Simulation summary

We ran r2SCAN ΔSCF on r2SCAN+rVV10 geometries on a Sn atom (bonded to 4 N) of intact adsorbed Sn(NMe2)4 on bare Ge(100) p(2×2) surface with tilted dimers (surface coverage 0.78 nm⁻²) (remark: its lab check passed, but had no case like this; its calibration, in a metal, may not carry over; at best metastable, as a reacted form is lower; less sure, as electrons probably drifted into a level that the hole pulls down) and found that its Sn 3d5/2 binding energy (referenced to the vacuum level of the adsorbate-free surface, calibrated to one measured line) is 491.02 eV.

We ran r2SCAN ΔSCF on r2SCAN+rVV10 geometries on a Sn atom (bonded to 4 N, and to N of the surface) of intact adsorbed Sn(NMe2)4 on bare β-Si₃N₄ (0001) surface (surface coverage 0.67 nm⁻²) (remark: its lab check passed, but had no case like this; the surface is metastable, as it has a lower form; its calibration, in a metal, may not carry over; less sure, as electrons probably drifted into a level that the hole pulls down) and found that its Sn 3d5/2 binding energy (referenced to the vacuum level of the adsorbate-free surface, calibrated to one measured line) is 492.70 eV.

When a surface Sn atom (bonded to 5 O, and to S of the adsorbate; 1.9 Å below the adsorbate-free surface's top heavy atom) beside the adsorbed product of the step OH* + H2S → SH* + H2O on hydroxylated rutile SnO₂(110) (OH_t 4.7 nm⁻², OH_br 4.7 nm⁻²) (surface coverage 0.78 nm⁻²) is calculated with PBEsol ΔSCF on r2SCAN+rVV10 geometries (remark: its lab check passed, but had no case like this; its calibration, in a metal, may not carry over; the product may have lower forms), the Sn 3d5/2 binding energy (referenced to the vacuum level of the adsorbate-free surface, calibrated to one measured line) is 491.86 eV.